* SiGe (F-43m) at a substitutional O doping level of 7.3×10²⁰ cm⁻³ (Ge-site dopant fraction x = 3.12%), ordered alloy, periodic array of neutral dopants, at the undoped r2SCAN lattice, site symmetry mm2, no spin-orbit coupling: HSE06 on r²SCAN geometries (remark: not checked against measurements) doping shift ΔE_v of the lowest-energy component of the split VB edge -0.187 eV, spectral weight of the lowest sublevel of the split valence band edge 50 %, doping shift ΔE_v of the second-lowest-energy component of the split VB edge 0.038 eV, spectral weight carried by the second-lowest component of the split valence band maximum 30 %, energy shift with doping of the third-lowest level split from the valence band edge 0.940 eV, spectral weight of the third-lowest level of the split top of the valence band 11 %